{"compound": "CuAg3In2", "space_group": "P2/m", "method": "DFT-HSE06", "lowest zone-center optical phonon frequency (negative if imaginary) [cm-1]": 63.02}
{"compound": "Pt2CoIn", "space_group": "P4/mmm", "system": "on the lattice of Pt2AuIn", "method": "DFT-HSE06", "lowest zone-center optical phonon frequency (negative if imaginary) [cm-1]": 80.49}
{"compound": "Y2ZnIn", "space_group": "P4/mmm", "method": "vdW-DF-cx", "lowest zone-center optical phonon frequency (negative if imaginary) [cm-1]": 102.8}
{"compound": "GeSi7", "space_group": "Cm", "method": "DFT-PBEsol", "lowest zone-center optical phonon frequency (negative if imaginary) [cm-1]": 89.41}